{"compound": "amorphous In-Zn oxide (In:Zn = 5:1)", "system": "In atom (bonded to 5 O at 2.06 to 2.21 Å) (the lower in coupling of 2 such), defect-free, quenched sample 5", "method": "r²SCAN", "remark": "such values missed their lab check, which had only other elements; a learned potential made the glass", "QCC C_Q for In-115 [MHz]": 209, "EFG asymmetry parameter η": 0.10}
{"compound": "amorphous In-Ga oxide (In:Ga = 2:1)", "system": "In atom (neighbours O at 2.11, 2.11, 2.15, 2.21 and 2.55 Å; H at 1.79 Å; nearest metal Ga at 3.10 Å; 1.79 Å from the defect) at interstitial H (charge -1; as H on metal; nearest metals In at 1.8 Å, In at 1.8 Å, Ga at 3.0 Å, Ga at 3.1 Å and In at 3.3 Å)", "method": "HSE06 on r²SCAN geometries", "remark": "such values missed their lab check, which had only other elements; a learned potential made the glass; usually not the lowest form at this charge", "QCC C_Q for In-115 [MHz]": 307, "EFG asymmetry parameter η": 0.59}
{"compound": "a-In-Ga-O (cation ratio In:Ga = 1:5)", "system": "In atom (bonded to 6 O at 2.07 to 2.42 Å), no defects, quench #6", "method": "HSE06 on r²SCAN geometries", "remark": "such values missed their lab check, which had only other elements; a learned potential made the glass", "QCC C_Q for In-115 [MHz]": 284}
{"compound": "amorphous indium gallium zinc oxide with an atomic ratio of In:Ga:Zn = 10:1:1", "system": "In atom (bonded to 6 O; 3.38 Å from the defect) at an O vacancy holding one H (charge -1; as H on metal; the missing O was bonded to 4 In; nearest metals In at 2.0 Å, In at 2.4 Å, Zn at 2.6 Å, In at 2.8 Å and In at 2.8 Å)", "method": "HSE06 on r²SCAN geometries", "remark": "such values missed their lab check, which had only other elements; a learned potential made the glass; it may ionize in a larger cell; metals trap two of the electrons, and in HSE06 such forms are almost never as stable as charge +1; includes a lasting rearrangement of the glass", "QCC C_Q for In-115 [MHz]": -264}
{"compound": "amorphous indium gallium zinc oxide with an atomic ratio of In:Ga:Zn = 2:1:2", "system": "In atom (bonded to 6 O at 2.14 to 2.21 Å), no defects, quench #6", "method": "HSE06 on r²SCAN geometries", "remark": "such values missed their lab check, which had only other elements; a learned potential made the glass", "QCC C_Q for In-115 [MHz]": -110}
{"compound": "a-In-Ga-O (cation ratio In:Ga = 1:1)", "system": "In atom (bonded to 6 O; 3.93 Å from the defect) at an O vacancy (charge +2; the missing O was bonded to 3 In and 1 Ga; nearest metals In at 2.4 Å, In at 2.5 Å, Ga at 2.7 Å, In at 2.7 Å and Ga at 3.2 Å)", "method": "LAK on r²SCAN geometries", "remark": "such values missed their lab check, which had only other elements; a learned potential made the glass; the structure isn't a minimum in HSE06", "QCC C_Q for In-115 [MHz]": 120}
{"compound": "amorphous indium gallium zinc oxide with an atomic ratio of In:Ga:Zn = 4:1:1", "system": "In atom (bonded to 5 O at 2.06 to 2.20 Å), no defects, quench #7", "method": "r²SCAN", "remark": "such values missed their lab check, which had only other elements; a learned potential made the glass", "QCC C_Q for In-115 [MHz]": 360, "EFG asymmetry parameter η": 0.34}
{"compound": "a-InGaZnO4 (cooling rate 270 K/ps)", "system": "In atom (bonded to 6 O; 3.83 Å from the defect) at an O vacancy with one H 4.0 Å away (charge -1; as H on metal; the missing O was bonded to 2 In and 1 Ga; the metals nearest to the vacant site are Zn at 1.7 Å, In at 2.0 Å, In at 2.5 Å, Zn at 3.0 Å and Ga at 3.5 Å)", "method": "LAK on r²SCAN geometries", "remark": "such values missed their lab check, which had only other elements; a learned potential made the glass; it may ionize in a larger cell; metals trap two of the electrons, and in HSE06 such forms are almost never as stable as charge +1", "QCC C_Q for In-115 [MHz]": 257}
{"compound": "a-In-Ga-O (cation ratio In:Ga = 1:2)", "system": "In atom (bonded to 6 O; to 5 O without the defect; 3.08 Å from the defect) at interstitial H (charge -1; as a hydroxyl; nearest metals Ga at 2.3 Å, Ga at 2.5 Å, In at 2.5 Å, Ga at 2.9 Å and In at 3.0 Å)", "method": "HSE06 on r²SCAN geometries", "remark": "such values missed their lab check, which had only other elements; a learned potential made the glass; metals trap two of the electrons, and in HSE06 such forms are almost never as stable as charge +1; includes a lasting rearrangement of the glass", "QCC C_Q for In-115 [MHz]": -290}
{"compound": "amorphous indium gallium zinc oxide with an atomic ratio of In:Ga:Zn = 3:2:1", "system": "In atom (bonded to 6 O; 3.85 Å from the defect) at an O vacancy holding two H (charge 0; as two H on metals; the missing O was bonded to 2 In and 1 Ga; nearest metals Ga at 2.0 Å, In at 2.0 Å, In at 2.2 Å, Ga at 3.2 Å and Ga at 3.4 Å)", "method": "LAK on r²SCAN geometries", "remark": "such values missed their lab check, which had only other elements; a learned potential made the glass", "QCC C_Q for In-115 [MHz]": -117}
{"compound": "amorphous indium gallium zinc oxide with an atomic ratio of In:Ga:Zn = 3:1:2", "system": "In atom (bonded to 6 O; 2.78 Å from the defect) at an O vacancy holding two H (charge +2; as one H on metal and a hydroxyl; the missing O was bonded to 4 In; nearest metals In at 2.1 Å, In at 2.3 Å, In at 2.3 Å, In at 2.6 Å and Ga at 3.5 Å)", "method": "LAK on r²SCAN geometries", "remark": "such values missed their lab check, which had only other elements; a learned potential made the glass", "QCC C_Q for In-115 [MHz]": -346}
{"compound": "amorphous indium gallium zinc oxide with an atomic ratio of In:Ga:Zn = 3:1:1", "system": "In atom (bonded to 6 O at 2.08 to 2.32 Å) (the highest in coupling of 3 such), no defects, quench #5", "method": "HSE06 on r²SCAN geometries", "remark": "such values missed their lab check, which had only other elements; a learned potential made the glass", "QCC C_Q for In-115 [MHz]": 158}
{"compound": "amorphous In2O3", "system": "In atom (bonded to 6 O at 2.15 to 2.49 Å), no defects, quench #6", "method": "r²SCAN", "remark": "such values missed their lab check, which had only other elements; a learned potential made the glass", "QCC C_Q for In-115 [MHz]": 167, "EFG asymmetry parameter η": 0.76}
{"compound": "a-In-Zn-O (cation ratio In:Zn = 2:1)", "system": "In atom (bonded to 5 O; 2.28 Å from the defect) at an O vacancy (charge +2; the missing O was bonded to 4 In and 1 Zn; nearest metals In at 2.3 Å, In at 2.3 Å, Zn at 2.4 Å, In at 2.4 Å and In at 2.5 Å)", "method": "HSE06 on r²SCAN geometries", "remark": "such values missed their lab check, which had only other elements; a learned potential made the glass", "QCC C_Q for In-115 [MHz]": 124}
{"compound": "amorphous In-Zn oxide (In:Zn = 1:1)", "system": "In atom (neighbours O at 2.09, 2.14, 2.17, 2.23 and 2.46 Å; H at 1.83 Å; nearest metal Zn at 2.80 Å; 1.83 Å from the defect) at an O vacancy holding two H (charge 0; as two H on metals; the missing O was bonded to 3 In and 1 Zn; nearest metals Zn at 1.9 Å, In at 2.1 Å, In at 2.2 Å, In at 2.8 Å and In at 3.0 Å)", "method": "HSE06 on r²SCAN geometries", "remark": "such values missed their lab check, which had only other elements; a learned potential made the glass; the sign means little, as η is near 1", "QCC C_Q for In-115 [MHz]": 231, "EFG asymmetry parameter η": 0.92}
{"compound": "amorphous indium gallium zinc oxide with an atomic ratio of In:Ga:Zn = 2:3:1", "system": "In atom (bonded to 5 O; 2.07 Å from the defect) at an O vacancy (charge +2; the missing O was bonded to 2 In, 1 Ga and 1 Zn; nearest metals In at 2.1 Å, Ga at 2.2 Å, In at 2.3 Å, Zn at 2.6 Å and In at 3.2 Å)", "method": "HSE06 on r²SCAN geometries", "remark": "such values missed their lab check, which had only other elements; a learned potential made the glass", "QCC C_Q for In-115 [MHz]": -219}
{"compound": "a-In-Ga-O (cation ratio In:Ga = 3:1)", "system": "In atom (bonded to 6 O; to 5 O without the defect; 2.88 Å from the defect) at interstitial H (charge +1; as a hydroxyl; nearest metals In at 2.5 Å, In at 2.7 Å, In at 2.9 Å, In at 3.2 Å and In at 3.3 Å)", "method": "HSE06 on r²SCAN geometries", "remark": "such values missed their lab check, which had only other elements; a learned potential made the glass; the sign means little, as η is near 1", "QCC C_Q for In-115 [MHz]": 205}
{"compound": "amorphous indium gallium zinc oxide with an atomic ratio of In:Ga:Zn = 1:1:2", "system": "In atom (bonded to 6 O at 2.11 to 2.32 Å), no defects, quench #7", "method": "HSE06 on r²SCAN geometries", "remark": "such values missed their lab check, which had only other elements; a learned potential made the glass", "QCC C_Q for In-115 [MHz]": 208}
{"compound": "amorphous In-Ga-Zn oxide (In:Ga:Zn = 5:1:6)", "system": "In atom (bonded to 6 O; 2.82 Å from the defect) at interstitial H (charge +1; as a hydroxyl; nearest metals Zn at 2.2 Å, In at 2.5 Å, Zn at 2.5 Å, In at 2.5 Å and In at 2.6 Å)", "method": "HSE06 on r²SCAN geometries", "remark": "such values missed their lab check, which had only other elements; a learned potential made the glass", "QCC C_Q for In-115 [MHz]": -128}
{"compound": "amorphous indium gallium zinc oxide with an atomic ratio of In:Ga:Zn = 2:1:1", "system": "In atom (bonded to 5 O; 2.80 Å from the defect) at an O vacancy with one H 2.1 Å away (charge -1; as H on metal; the missing O was bonded to 2 In and 1 Ga; the metals nearest to the vacant site are Ga at 1.5 Å, In at 1.7 Å, In at 2.3 Å, Ga at 3.8 Å and In at 3.9 Å)", "method": "LAK on r²SCAN geometries", "remark": "such values missed their lab check, which had only other elements; a learned potential made the glass; metals trap two of the electrons, and in HSE06 such forms are almost never as stable as charge +1", "QCC C_Q for In-115 [MHz]": -345}
{"compound": "amorphous indium gallium zinc oxide with an atomic ratio of In:Ga:Zn = 2:1:3", "system": "In atom (bonded to 5 O at 2.08 to 2.19 Å), no defects, quench #5", "method": "r²SCAN", "remark": "such values missed their lab check, which had only other elements; a learned potential made the glass", "QCC C_Q for In-115 [MHz]": 165, "EFG asymmetry parameter η": 0.88}
{"compound": "amorphous indium gallium zinc oxide with an atomic ratio of In:Ga:Zn = 4:2:3", "system": "In atom (bonded to 5 O; to 6 O without the defect; 2.75 Å from the defect) at an O vacancy holding one H (charge -1; as H on metal; the missing O was bonded to 3 In and 1 Zn; nearest metals In at 2.0 Å, In at 2.0 Å, Zn at 2.3 Å, In at 2.7 Å and Zn at 3.2 Å)", "method": "r²SCAN", "remark": "such values missed their lab check, which had only other elements; a learned potential made the glass; it may ionize in a larger cell; metals trap two of the electrons, and in HSE06 such forms are almost never as stable as charge +1", "QCC C_Q for In-115 [MHz]": -159, "EFG asymmetry parameter η": 0.16}
{"compound": "amorphous indium gallium zinc oxide with an atomic ratio of In:Ga:Zn = 1:4:1", "system": "In atom (bonded to 5 O; 3.70 Å from the defect) at an O vacancy holding one H (charge -1; as H on metal; the missing O was bonded to 1 In and 2 Ga; nearest metals In at 1.7 Å, Ga at 1.9 Å, Ga at 1.9 Å, Ga at 3.2 Å and Ga at 3.6 Å)", "method": "LAK on r²SCAN geometries", "remark": "such values missed their lab check, which had only other elements; a learned potential made the glass; metals trap two of the electrons, and in HSE06 such forms are almost never as stable as charge +1", "QCC C_Q for In-115 [MHz]": -248}